DFT results

Q: What does r2SCAN shifted to the HSE06 gap give for CsGaCr2O8 (space group C2/m)?
A: The n (λ = 589 nm, E nearly ⊥ bc) is 2.00, the n (E ∥ b, λ = 589 nm) is 2.04 and the n at 589 nm along the indicatrix axis 5° from the crystallographic c axis is 2.05.

Task: estimate the r2SCAN+rVV10 result for Na2PrErSe4 (space group P2/m).
Answer: cell volume per atom 26.0 Å³/atom